RPBE//rev-vdW-DF2 run on the reaction Ru(CH2CHCH2)2(cod)* → Ru(CH2CHCH2)(cod)* + CH2CHCH2* on Ru(0001) precovered with 7.5 CO per nm², 1.59 nm² cell, cod: 1,5-cyclooctadiene (remark: the barrier may be too high, as the path starts above the reactants' lowest state; the saddle has no imaginary mode on a rigid slab; a lower path may have been missed; any barrier to entering the layer is left out; the saddle is mainly another motion than the bond's breaking; the top lies below the separated reactants or products) finished: apparent activation barrier, referenced to the gas-phase reactant = 1.75 eV
RPBE//rev-vdW-DF2 run on the reaction IrCl(CO)3* → IrCl(CO)2* + CO* on Ir(111) precovered with 21.3 B per nm², 1.03 nm² cell (remark: the barrier may be too high, as the path starts above the reactants' lowest state; the search may have missed a lower arrangement of the layer) finished: apparent activation barrier, referenced to the gas-phase reactant = -0.12 eV, transition-state energy relative to that on the clean surface, both referenced to the gas phase = 1.41 eV
optB88-vdW//rev-vdW-DF2 run on H2O(ads) → OH(ads) + H(ads) on Mo(321) at a Br precoverage of 7.2 nm⁻², 1.11 nm² cell (remark: the same calculation in rev-vdW-DF2 missed its lab check on clean surfaces' barriers; any barrier to entering the layer is left out) finished: apparent activation barrier, referenced to the gas-phase reactant = -0.15 eV
RPBE//rev-vdW-DF2 run on the reaction CH3OH* → CH2OH* + H* on Rh(211) precovered with 1.7 (Cp) per nm², 1.78 nm² cell (remark: the search may have missed a lower arrangement of the layer; any barrier to entering the layer is left out) finished: apparent activation barrier, referenced to the gas-phase reactant = 0.71 eV